{"formula": "BaTmPuO6", "sg": "P-31c, no. 163", "xc": "r2SCAN shifted to the HSE06 gap", "refractive index at 589 nm (across c)": 2.17, "refractive index at 589 nm (along c)": 2.02}
{"formula": "CuNiFe2Cr8S16", "sg": "R3m", "xc": "r2SCAN shifted to the HSE06 gap", "refractive index at 589 nm (across c)": 2.56, "refractive index at 589 nm (along c)": 2.73}